Calculated properties

compound	symmetry	method	result
Ag3Ti	#139	PBEsol	polycrystalline P-wave velocity 4.439 km s⁻¹; polycrystalline transverse sound velocity 2.104 km s⁻¹; Debye temperature from elastic wave velocities 277.0 K
InAlSe2	P4/mmm	PBEsol	lowest zone-centre optic mode frequency (negative when imaginary) 50.78 cm-1
ordered GaTe0.125Se0.5S0.375	#156	HSE06+D3	calculated band gap 1.11 eV
Ag10AuPt	#8	PBEsol	electronic DOS in a window of about ±0.4 eV centered on the Fermi energy 0.293 states/eV per atom